Task: estimate the r2SCAN+rVV10 result for a sheet of TaMoSe3Te (Cm) (1 layer).
Answer: cleavage energy 0.34 J/m^2

Q: What does rVV10 give for an isolated sheet of rhombohedral Ta2BSe2 (R-3m) (2 ML)?
A: The cleavage energy is 0.52 J/m^2.

Q: What does r2SCAN+rVV10 give for an isolated sheet of orthorhombic ordered Sn0.625Ge0.375O (Pmm2) (2 ML)?
A: The cleavage energy is 0.56 J/m^2.

Q: What does rVV10 give for an isolated sheet of monoclinic SnI2 (C2/m) (1-layer slab)?
A: The cleavage energy is 0.23 J/m^2.

Task: estimate the MACE-MPA-0+D3(BJ) (machine-learned potential) result for an isolated sheet of monoclinic NaTaOCl4 (C2/m) (2 ML) (remark: doubtful: the cells may differ in a second way, such as a distortion that only some of them made, so their differences needn't come from the stated change).
Answer: cleavage energy 0.05 J/m^2

Task: estimate the PET-OMAD-S+D3(BJ) (machine-learned potential) result for an isolated sheet of monoclinic ordered Hf0.75Ti0.25S0.5Se1.5 (C2) (2 ML).
Answer: cleavage energy 0.77 J/m^2

Q: What does r2SCAN+D3(BJ) give for a sheet of YAsS4 (P-1) (2 layers)?
A: The cleavage energy is 0.28 J/m^2.

Q: What does HSE06+D3 give for an isolated sheet of rhombohedral ordered Hf0.75Ti0.25S2 (R-3m) (2 ML)?
A: The cleavage energy is 0.25 J/m^2.

Task: estimate the r2SCAN+D3(BJ) result for a sheet of TaWS3Se (Cm) (2 layers).
Answer: cleavage energy 0.50 J/m^2

Task: estimate the r2SCAN+D3(BJ) result for an isolated sheet of monoclinic AsS2 (C2) (3 ML).
Answer: cleavage energy 0.32 J/m^2

Q: What does vdW-DF2 give for an isolated sheet of rhombohedral InTe (R-3m) (1-layer slab)?
A: The cleavage energy is 0.21 J/m^2.

Q: What does r2SCAN+D3(BJ) give for an isolated sheet of monoclinic ordered Sn0.5Ge0.5Se2 (P21/m) (2 ML)?
A: The cleavage energy is 0.31 J/m^2.

Q: What does rVV10 give for an isolated sheet of monoclinic Ca2CdI6 (C2/m) (3 ML)?
A: The cleavage energy is 0.26 J/m^2.

Task: estimate the rVV10 result for an isolated sheet of rhombohedral Pt3PdSe8 (R-3m) (2 ML).
Answer: cleavage energy 0.45 J/m^2

Task: estimate the PET-MAD-S 1.6+D3(BJ) (machine-learned potential) result for an isolated sheet of monoclinic TeSe2 (C2/m) (3 ML).
Answer: cleavage energy 0.39 J/m^2

Task: estimate the r2SCAN+D3(BJ) result for a sheet of GaBNP (C2/m) (3 layers).
Answer: cleavage energy 0.50 J/m^2